{"formula": "Sn2SiGe5", "sg": "Cm", "xc": "DFT (PBEsol)", "formation energy from the elements [eV per atom]": 0.0}